{"compound": "C16H10CdCl2N10S2", "space_group": "P-1", "method": "r2SCAN+rVV10", "elastic constant (C11) [GPa]": 21.7, "elastic constant (C12) [GPa]": 10.2, "elastic constant (C13) [GPa]": 9.7, "elastic constant (C22) [GPa]": 12.0, "elastic constant (C23) [GPa]": 7.0, "elastic constant (C33) [GPa]": 53.6}